{"formula": "amorphous InGaZnO4 of low density (4.75 g/cm³)", "case": "O atom (bonded to 2 In and 1 Zn; 2.98 Å from the defect) at an O vacancy holding one H (charge -1; as H on metal; the missing O was bonded to 2 In, 1 Ga and 1 Zn; nearest metals Zn at 2.1 Å, Ga at 2.2 Å, In at 2.6 Å, Ga at 3.2 Å and In at 3.2 Å)", "xc": "r2SCAN", "remark": "not checked against measurements; a learned potential made the glass; it may ionize in a larger cell; metals trap two of the electrons, and in HSE06 such forms are almost never as stable as charge +1; includes a lasting rearrangement of the glass; without the cell's charged background, about 0.2 eV higher per unit of positive charge; with the core hole its sign may differ", "initial-state O 1s binding energy relative to the average for oxygen in the defect-free film [eV]": -0.06, "initial-state O 1s core-level binding energy shift relative to the same atom in the defect-free structure [eV]": -0.02}
{"formula": "interstitial H in amorphous In-Ga-Zn oxide (In:Ga:Zn = 2:2:1)", "xc": "r2SCAN", "remark": "a learned potential made the glass; not checked against measurements", "σ(Em,min) over sites, proton hop to another O, q = +1 [eV]": 0.21}
{"formula": "alpha-Al2O3", "case": "Vac_Al, net spin 3 μB at charge 0 and 2 μB at charge -1", "xc": "r2SCAN", "remark": "the spin is unsure; such barriers missed their lab check, and real ones can be far lower", "Marcus barrier height for hole trapping at the defect with charge -1 [eV]": 0.01}
{"formula": "Ti at the Σ9 (114)[1-10] symmetric tilt boundary in body-centred cubic Mo", "case": "1.19 solute atoms per nm²", "xc": "r2SCAN", "remark": "this method missed its lab check", "impurity segregation energy at its preferred segregation site, relative to its preferred site in bulk molybdenum (negative if bound) [eV]": -0.26}
{"formula": "AlMeCl2 adsorbed on bare NiSi(010), in the setting Pnma, whose b is the shortest axis", "case": "coverage 0.89 per nm², intact", "xc": "r2SCAN+rVV10", "remark": "the thin slab distorts; the surface is metastable, as it has a lower form; at best metastable, as a reacted form is lower in r2SCAN+rVV10", "net charge of the adsorbed species by Bader partitioning [e]": -0.06, "change in work function on adsorption (ΔΦ) [eV]": -0.08}
{"formula": "wurtzite GaN", "sg": "No. 186", "case": "N_i, charge +3, atom: N with 1 N at 1.13 Å and 1 Ga at 2.28 Å, part of the defect", "xc": "r2SCAN", "N Bader charge q (ground state) [e]": -0.08}
{"formula": "TiSi", "sg": "Pnma", "case": "free-standing 0.18 nm thick (010) film, 1 atomic layer", "xc": "r2SCAN", "remark": "partly reconstructed from the ideal cut; magnetic here, unlike the bulk, perhaps spuriously; functionals differ widely on its moments", "largest local magnetic moment on any atom [μ_B]": 0.81, "minimum local magnetic moment (negative if antiparallel to the largest) [μ_B]": -0.81, "net magnetic moment per 4-atom cell (sum of atomic moments) [μ_B]": 0.00}
{"formula": "amorphous In-Ga oxide (In:Ga = 3:1)", "case": "O atom (bonded to 3 In and 1 Ga; 3.17 Å from the defect) at interstitial H (charge +1; as a hydroxyl; nearest metals In at 2.7 Å, In at 2.8 Å, In at 2.8 Å, In at 3.0 Å and In at 3.0 Å)", "xc": "HSE06 on r2SCAN geometries", "remark": "such values missed their lab check; a learned potential made the glass; includes a lasting rearrangement of the glass", "NQCC C_Q for ¹⁷O [MHz]": 3.11}